First-principles data

## LiMg2RuH7 [P6_3/mmc], Ru-on-Mg antisite (Ru_Mg), Δμ from equilibrium with the host's decomposition products
r2SCAN with HSE06 band edges results
remark: further charges may be stable
E_f(q = -2, E_F = E_VBM): 11.03 eV
E_f(q = -3, E_F = E_VBM): 14.95 eV
E_f(q = -4, E_F = E_VBM): 19.25 eV

## CdZnSe2 [I-42d], Se-on-Zn antisite (Se_Zn), in the growth environment that most promotes this defect
r2SCAN+rVV10 with HSE06 band edges results
E_f(q = +2, E_F = E_VBM): 0.91 eV
E_f(q = +1, E_F = E_VBM): 1.09 eV
E_f(q = 0, E_F = E_VBM): 1.63 eV
E_f(q = -1, E_F = E_VBM): 3.33 eV
E_f(q = -2, E_F = E_VBM): 5.08 eV